optB88-vdW//rev-vdW-DF2 gives the reaction TaCp2N* → TaCpN* + (Cp)* on N-terminated ε-TaN(10-11) (remark: the same calculation in rev-vdW-DF2 missed its lab check; an adsorbate's ring lies on the surface, and has nearly left its metal) a transition-state energy relative to the adsorbed reactant of 0.22 eV. rev-vdW-DF2 predicts that an ordered monolayer of the amine C6H7N (R-NH2 → RNH2*, R = phenyl) on bare Ta(110) surface (areal density 4.35 nm⁻², 2-molecule supercell) (remark: this kind of calculation missed its lab check; not every molecule is bonded to the surface; a ring has leant over, and binds through its carbons) has a d_SAM (top uncoated-surface atom to top adsorbate atom, excl. H) of 4.6 Å. r²SCAN+rVV10 gives the band of the O-H stretch of OH bonded to Hf (the lower in wavenumber of 2 such; one mode per cell) at the reacting site after the step Hf-O-H* + SiMe3(NMe2) → Hf-O-SiMe3* + HNMe2 (earlier: HfCl4 binds at O-H and loses Cl as HCl, then H2O replaces the grafted group's Cl with OH, releasing HCl (three times)) on Q³ α-cristobalite SiO2(101) surface (4.9 SiOH nm⁻²) (in-plane cell area of 1.6 nm²) (remark: not checked against measurements; the product may have lower forms) an IR band intensity per simulation cell (electric field along the surface normal) of 16 km/mol. optB88-vdW//rev-vdW-DF2 predicts that the reaction MoCp(CO)2(NO)* + O* → MoCp(CO)(NO)* + CO2* on Mo(110) precovered with 11.4 O per nm² (in-plane cell area 1.75 nm²) (remark: the same calculation in rev-vdW-DF2 missed its lab check on clean surfaces' barriers; the layer rearranges into a higher form than its reference, and a lower one may exist; the layer rearranges into a lower form than its reference; the layer has a lower arrangement that the search missed) has an activation energy relative to the separately adsorbed reactants of 2.04 eV. HISS gives a vacant O site near the interface of SiO2 on the (110) surface of Si0.75Ge0.25 strained to Si (at a depth of 3.5 Å in amorphous SiO2 from interface 1, 2-fold coordinated by Si) (remark: one site in one model; shallow levels aren't counted) a stable charge state for EF from EV to EC in Si0.75Ge0.25 of 0.00 e. ωB97X-D3(BJ) gives the silyl-transfer reaction WOF4 + SiHCl3 → WO(SiCl3)F3 + HF in the gas phase a new W–Si bond length in the first product of 2.56 Å, a Mayer bond order of the first product's new tungsten–silicon bond of 0.85, a W Hirshfeld charge (first product) of 0.81 e, a newly formed H–F bond distance in product 2 of 0.93 Å and a Mayer bond order of the new H-F bond in the second product of 0.97. r²SCAN+rVV10 gives trimethylchlorosilane (TMCS) adsorbed on clean Cu(110) (0.93 intact molecules per nm²) (remark: this method missed its lab check) a ΔE_ads (negative means binding) of -0.74 eV. r2SCAN predicts that an In atom (bonded to 6 O; 3.53 Å from the defect) at an O vacancy with one H 2.6 Å away (charge -1; as H on metal; the missing O was bonded to 2 In and 1 Ga; the metals nearest to the vacant site are In at 1.4 Å, In at 1.9 Å, Ga at 2.2 Å, In at 3.4 Å and In at 3.4 Å) in a-InGaO (In:Ga = 2:1) (remark: such values missed their lab check, which had only other elements; a learned potential made the glass; metals trap two of the electrons, and in HSE06 such forms are almost never as stable as charge +1) has a ¹¹⁵In C_Q of -89 MHz and a quadrupolar asymmetry parameter ηQ of 0.18. r2SCAN gives the B interstitial at the coincidence-lattice interface between tetragonal MoSi2(110) and Si-terminated 3C-SiC(111) (most stable interstitial site, one solute atom per 0.71 nm², matched at 4:9 surface cells, rotated by 0.1°, SiC strained by -2% and -2.3%) (remark: not checked against measurements; an idealized interface, with no sites tried inside the SiC) a segregation energy referenced to an interstitial site in bulk MoSi2 (negative values favor segregation) of -1.49 eV. LAK on r²SCAN geometries predicts that the 12 Ga atoms in a-GaZnO (Ga:Zn = 1:5) (pristine structure from quench run 4) (remark: such values missed their lab check; a learned potential made the glass) has a mean absolute ⁷¹Ga quadrupolar coupling constant C_Q over all sites of 15.1 MHz. LDA gives zinc blende Zn0.67Mg0.33O with Be on 4.17% of the cation sites (stress-free, one quasi-random Zn30Mg16Be2O48 cell) (remark: not checked against measurements) a lattice constant a of 4.465 Å. r²SCAN on HSE06 geometries predicts that the (Li_i + Ti_Hf) complex in monoclinic HfO2 (charge -1, spin 1, about C1 symmetry, nucleus: O with 3 Hf at 2.09 to 2.21 Å and 1 Ti at 2.16 Å, 2.16 Å from the atom with the most spin) has an oxygen-17 quadrupole coupling constant (QCC) of 0.40 MHz and a spin density integrated over the atom's Voronoi cell of 0.054 electrons. harmonic transition-state theory on RPBE//rev-vdW-DF2 predicts that the reaction Ru(cyclo[C(CH(CH3)2)CHCHC(CH2)CHCH])* → Ru* + cyclo[C(CH(CH3)2)CHCHC(CH2)CHCH]* on Ru(0001) (remark: an adsorbate's ring lies on the surface, and has nearly left its metal) has a log₁₀ of the forward rate constant kf (s⁻¹) at 200 °C of 9.0, a log₁₀ of the forward rate constant kf (s⁻¹) at 300 °C of 9.7 and a log₁₀ of the forward rate constant kf (s⁻¹) at 400 °C of 10.1. r2SCAN gives the (Si_Ga + Mn_Ga) complex in GaN (charge 0, Cs symmetry, local vibrational mode: the highest of 8, mainly a stretch of N-Si) a change in harmonic wavenumber when the defect's silicon-28 atom is replaced by silicon-30 of -6.0 1/cm and a harmonic ¹⁴N → ¹⁵N isotope shift for an N atom 1.74 Å from the defect Si atom of -18.9 1/cm. ωB97M-V/C-PCM//B3LYP-D4 gives HF-promoted Si–N hydrolysis of the silicon nitride model cluster Si(OH)3-NHSiH3 in water (extra explicit waters: 3, etchant: 1 M, mechanism: associative) (remark: this method missed its lab check; another of the molecules may react from a side branch more easily; ωB97M-V's Si-N barriers are far below those from measured etch rates) a maximum Gibbs energy rise from the reactants or any minimum to a later transition state at 25 °C of 49.5 kJ/mol and a decadic logarithm of the Eyring–Polanyi rate per bond in s⁻¹ at 25 °C with etchant at 1 mol dm⁻³ of 4.1. r²SCAN with semicore states gives a Ga atom (bonded to 4 O at 1.81 to 1.90 Å) in glassy Ga2O3 (pristine structure from quench run 6) (remark: such values missed their lab check; a learned potential made the glass) a C_Q(⁷¹Ga) of -23.8 MHz. LAK on r²SCAN geometries predicts that a Ga atom (bonded to 4 O; 3.67 Å from the defect) at an O vacancy holding one H (charge +1; as H on metal; the missing O was bonded to 2 In and 2 Zn; nearest metals Zn at 2.0 Å, In at 2.3 Å, In at 2.3 Å, Zn at 3.0 Å and Zn at 3.1 Å) in amorphous In-Ga-Zn oxide (In:Ga:Zn = 2:1:3) (remark: such values missed their lab check; a learned potential made the glass) has a C_Q(⁷¹Ga) of -8.8 MHz. HISS gives P_S in zinc-blende SZn (net spin moment: 1 μB for charge 0, 0 μB for charge -1) (remark: such values missed their lab check) an emission linewidth at 0 K for electron capture by the 0 charge state of 0.33 eV. optB86b-vdW gives a bilayer of α-In2Se3-type In2Te3 (fourfold side down) in AbBcA BaAcB stacking (bottom-up stacking notation, uppercase anions) (remark: not checked against measurements; rough, as the gap is nearly or fully closed; a layer's own planes slip at some shifts, so it may keep its form only by symmetry; sensitive to the choice of valence shells) a d_int (distance between the layers' facing atomic planes) of 3.145 Å. DD-PBE0 on r²SCAN geometries gives an excess Sr atom dissolved in OSG (SiCOH) with 1 methyl : 3 Si (charge 0 e, most stable site in each amorphous cell, cell-averaged) (remark: not checked against measurements; the glass is a bond-switching model) a solution energy relative to a free Sr atom of -1.49 eV. r2SCAN gives an In atom (bonded to 5 O; 3.76 Å from the defect) at an O vacancy holding one H (charge -1; as H on metal; the missing O was bonded to 2 In and 2 Zn; nearest metals In at 2.0 Å, Zn at 2.0 Å, In at 2.1 Å, Zn at 2.3 Å and Ga at 3.4 Å) in a-In–Ga–Zn–O with cation ratio In:Ga:Zn = 2:1:2 (remark: such values missed their lab check, which had only other elements; a learned potential made the glass; it may ionize in a larger cell; metals trap two of the electrons, and in HSE06 such forms are almost never as stable as charge +1) a ¹¹⁵In C_Q of 325 MHz and a quadrupolar asymmetry parameter ηQ of 0.59. r²SCAN-D4/SMD//B3LYP-D4 gives the aqueous cleavage of the Ge-O bond of Ge(OH)F2-OSiH3 (a cluster model of SiGe's oxide) by HCl (3 further explicit waters, etchant at 1 mol/L, its parts already together, associative path) (remark: this method missed its lab check) a G(INT3, adduct) − G(separated reactants) at 25 °C of -4.6 kJ/mol, a Gibbs free energy of the fourth transition state (Ge-O bond cleavage) relative to the separated reactants at 25 °C of 13.4 kJ/mol and a Gibbs free energy of the product complex relative to the separated reactants at 25 °C of -6.6 kJ/mol. scalar-relativistic r²SCAN predicts that the isolated neutral Lu–Ta diatomic system (for the lowest-energy unrestricted determinant found) has a ⟨S²⟩ value at R = 1.5 Å of 1.01, a ⟨S²⟩ value at R = 1.6 Å of 1.01, a ⟨S²⟩ value at R = 1.8 Å of 1.01, a ⟨S²⟩ value at R = 2 Å of 2.04 and a ⟨S²⟩ value at R = 2.2 Å of 2.03. HSE06 predicts that Mn_Al in sapphire (Al2O3) (charge 0, spin 2, about C1 symmetry, nucleus: Al with 6 O at 1.85 to 1.97 Å, 2.81 Å from the atom with the most spin) (remark: the isotropic part lacks core polarization) has a ²⁷Al isotropic hyperfine coupling constant of 2.52 MHz and a ²⁷Al dipolar hyperfine coupling b (A∥ = a_iso + 2b) of 0.92 MHz. PBEsol on r²SCAN geometries gives Ti on Si's site (2.5 Å into the amorphous SiO2 from the electrode's outer plane; nearest its centre are Ti at 0.0 Å, O at 1.9 Å and O at 1.9 Å) in a stack of Mo(110)/a-SiO2/Mo(110) (+1.8 O/nm²) (remark: atoms' shifts narrowly missed their lab check; one small model of the interface; the stack has a lower, rebuilt form; includes a wider rearrangement of the stack) a defect-induced O 1s BE shift without final-state effects (one atom 1.9 Å from the defect center, lower signed value of the 2 site types there) of -0.66 eV, a change in O 1s binding energy on introducing the defect (initial-state model, single atom, higher in value of 2 kinds of site 1.9 Å from the defect centre) of -0.12 eV, a change in initial-state O 1s binding energy caused by the defect at one atom 2.0 Å from its centre of 0.25 eV, a change in initial-state Si 2p binding energy caused by the defect at one atom 2.6 Å from its centre of -0.82 eV, a change in initial-state Mo 3d binding energy caused by the defect at one atom 2.6 Å from its centre of -0.34 eV and a change in initial-state Si 2p binding energy caused by the defect at one atom 2.7 Å from its centre of -0.19 eV. r²SCAN on r²SCAN+rVV10 geometries gives a slab model of the orthorhombic Pca21 Hf0.5Zr0.5O2 (011) surface (free-standing, 8 cation layers) (alternating hafnium and zirconium planes, polar direction c, 1 by 2 cell of area 75 Å² in which the positive face gains 1 OH⁻ and the negative face gains 1 H⁺) (remark: not checked against measurements; includes the effect of the field from its faces' net charge; the bare film is only metastable) a ΔE per surface charge pair added by H2O uptake, vs. the bare slab (negative if favorable) of -3.160 eV. LAK on r²SCAN geometries gives AlN (hexagonal, P63mc) with 2.78% Ge occupancy on the Al site (1.3×10²¹ cm⁻³) (neutral dopants in a periodic supercell, undoped r2SCAN lattice parameters, without SOC) (remark: not checked against measurements) a calculated majority-channel Ge s gap-level centroid, E − E_VBM of 3.96 eV, a calculated onset of the majority-spin Ge s-derived gap state above the VBM of 3.79 eV, a calculated upper edge of the majority-spin Ge s in-gap level relative to the VBM of 4.03 eV, a filling of the majority-spin germanium s level in the gap of 100 % and a fraction of the majority-spin Ge s in-gap state localized on Ge of 35 %. HSE06 ΔSCF on r²SCAN+rVV10 geometries predicts that an F atom (bonded to 3 Mg of the surface) of reacted WF6 (split into F5OW (with O from the slab, with no bond to the surface) and F (on Mg)) on hydroxyl-covered MgO(111) bearing 13.1 bridge-bonded OH per nm² (θ = 1.09 nm⁻²) (remark: not checked against measurements; other products may be lower) has a F 1s XPS chemical shift referenced to the F atom bonded to W in the free WF6 molecule of -6.07 eV. ωB97M-V/SMD//B3LYP-D4 predicts that the first TS of the aqueous MoO2(OH)-OMoO2OH + H3PO4 reaction (Mo-O bond breaking, cluster model of MoO3) (1 further explicit water, etchant at 1 mol/L, a path on which the metal first binds the new group; at this point: Mo-O forms) has a Mo-O Wiberg bond order (bond to the leaving group) of 0.76, a charge of the central Mo in Knizia's intrinsic atomic orbital scheme of 1.95 e, a net atomic charge of the leaving O from IAO population analysis of -0.79 e and a Wiberg bond index of the forming Mo–O bond of 0.04. RPBE//r²SCAN+rVV10 gives the ligand transfer F* + SiHCl(CH3)2 → Cl* + SiHF(CH3)2, which hands Cl to a top Zr atom (originally bonded to 6 F) on amorphous-state ZrF4 (surface area of 1.39 nm² per cell) (remark: not checked against measurements; one site of one small amorphous model) an energy of adsorption before the reaction step (negative if bound) of 0.43 eV, a ΔE (separated reactants → separated products) of 0.01 eV, a final-state energy before desorption, relative to the separated reactants of 0.27 eV and a product desorption energy of -0.26 eV. HISS + transition-state theory with r²SCAN prefactors predicts that hydrogen interstitial defect in amorphous In-Ga-Sn oxide of metal composition In:Ga:Sn = 4:1:1 (S3 (155-atom structural model)) (remark: a learned potential made the glass; the activation energy is too high, to judge by measurements on In-Ga-Zn oxides) has a lg(D / cm² s⁻¹) at 100 °C for q = +1 of -19.9, a lg(D / cm² s⁻¹) at 200 °C for q = +1 of -16.0, a lg(D / cm² s⁻¹) at 300 °C for q = +1 of -13.4 and a lg(D / cm² s⁻¹) at 400 °C for q = +1 of -11.6. r²SCAN+rVV10 predicts that a single W adatom on bare WC(0001), ending in W (remark: this method missed its lab check on barriers) has a hopping barrier along the easiest diffusion direction of 0.495 eV.